Calculated properties

YLaSiO₅ (space group Pc), Si-site Sb (site 1 of 2), 1 out of 4 by DFT-r2SCAN → net μ_spin per cell 1 μB, maximum spin magnetic moment on a single atom 0.212 μB
CuFeCo4Se8 (space group I-4m2) by DFT-r2SCAN (remark: not the ground state) → lattice parameter a 7.083 Å, unit-cell edge length c 10.02 Å
NiRuY₂ (110) (space group Fm3̄m), thickness t = 9.5 Å by DFT-PBEsol → electron work function 3.49 eV
SnCu₃ (space group P6₃/mmc), Sn-site Pt, 1 out of 6 by r2SCAN+rVV10 (remark: doubtful) → substitution energy -0.33 eV